Calculated properties

Calculations on the (11-20) ordered YSc<sub>0.5</sub>Al<sub>0.5</sub>N<sub>2</sub> surface [R3m] (4.9 Å thick) with DFT-LDA yield an electron affinity χ of 2.92 eV.
Calculations on the (010) ordered AlP<sub>0.2</sub>As<sub>0.6</sub>Sb<sub>0.2</sub> surface [Cm] (8.1 Å thick) with DFT (PBEsol) yield an electron affinity χ of 4.30 eV.
With DFT (PBE), we obtain for the (11-20) ordered In<sub>0.5</sub>Ga<sub>0.5</sub>P<sub>0.5</sub>Sb<sub>0.5</sub> surface [R3m] (6.4 Å thick) an electron affinity χ of 4.65 eV.
Calculations on the (11-20) ordered In<sub>0.5</sub>Al<sub>0.5</sub>As surface [P3m1] (10.4 Å thick) with DFT (PBEsol) yield an electron affinity χ of 4.03 eV.
With HSE06@PBE, we obtain for the (11-20) wurtzite silicon carbide surface (6.2 Å layer with hydrogen surface passivation) an electron affinity χ of 1.46 eV.
With DFT (PBEsol), we obtain for the (110) copper diphosphide surface [P2<sub>1</sub>/c] (3.5 Å thick) an electron affinity χ of 4.53 eV.
Calculations on the (100) IrSbTe surface [Pca2<sub>1</sub>] (9.6 Å thick) with HSE06@PBE (remark: doubtful: the step to a band edge, which was taken from another method's bands, may not hold here) yield an electron affinity χ of 4.55 eV.
Calculations on the (010) ordered Zr<sub>0.5</sub>Ti<sub>0.5</sub>O<sub>2</sub> surface [P2<sub>1</sub>/m] (5.4 Å thick) with DFT (PBEsol) yield an electron affinity χ of 3.89 eV.
Calculations on the (11-20) surface of Ca3S2Se [P-6m2] (4.0 Å film) with HSE06@PBE yield an electron affinity χ of 2.16 eV.
Calculations on the (11-20) GeLi<sub>2</sub>O<sub>6</sub>W surface [R-3] (10.1 Å thick) with HSE06@PBE yield an electron affinity χ of 3.97 eV.
With LAK, we obtain for the (100) ordered In<sub>0.5</sub>Ga<sub>0.5</sub>As surface [Pmn2<sub>1</sub>] (6.2 Å thick) an electron affinity χ of 4.47 eV.
Calculations on the (100) surface of monoclinic AlGaO3 [C2/m] (5.9 Å film) with DFT (PBEsol) yield an electron affinity χ of 4.03 eV.